DFT results

* HgSb$_{2}$ (P$\bar{3}$m1): TM calculated band-gap energy 0.00 eV